Calculated properties

SrIr6SiSb3 (P-6m2) by DFT (r2SCAN) → unscreened Drude plasma energy 2.99 eV, minimum unscreened plasma energy over polarizations 2.87 eV, lowest volume plasmon energy Ep 19.22 eV, αs (opaque sample) 50 %, daylight transmission at 10 nm thickness 22 %, hyperbolic bandwidth 0.00 eV
Cs3Ag2Br7 (cesium silver bromide) (I4/mmm) by r2SCAN+rVV10 → Ag 4d partial density of states at the Fermi level per eV per Ag atom 0.30, Br 4p partial density of states at the Fermi level per eV per Br atom 0.23
K3Ce3HfSe8 (potassium cerium hafnium selenide) (R-3m) by r2SCAN+rVV10 → average QTAIM atomic volume of K 22.0 Å³, average QTAIM atomic volume of Ce 21.5 Å³, average QTAIM atomic volume of Hf 13.7 Å³, average QTAIM atomic volume of Se 39.6 Å³
Mo3SeCl7 (P3m1) by r2SCAN+U+rVV10 → average spin moment per Mo atom including induced moments 3 μ_B